DFT results

Formula & Symmetry & Case & Functional & First-shell Se bond distance (max.) [Å] & Relative change in the (001) interplanar spacing [%] \\
\hline
GeSbSe & Pnna & +1.5% biaxial strain in the (001) plane & PBE+D3(BJ) & 2.414 & -1.901 \\
CuInSSe & I212121, No. 24 & (001) in-plane biaxial strain of -1.5% & LDA & 2.568 & 2.017 \\
AlGaV2Se8 & C2 & +1.5% biaxial strain in the (001) plane & GGA-PBEsol & 2.430 & -0.933 \\
molybdomenite (lead(II) selenite) & - & (001) in-plane biaxial strain of -0.8% & rVV10 & 1.751 & 0.601 \\